N7 Sc1 Si4 Sr1 (space group P6₃mc) by Meep, on r2SCAN with the gap of HSE06 => WGP extinction ratio at 193 nm 18.9 dB, wire-grid polarizer transmittance at 193 nm 37 %
2H delafossite CuAlO₂ by Meep, on r2SCAN with the gap of HSE06 => WGP extinction ratio at 193 nm 6.9 dB, wire-grid polarizer transmittance at 193 nm 24 %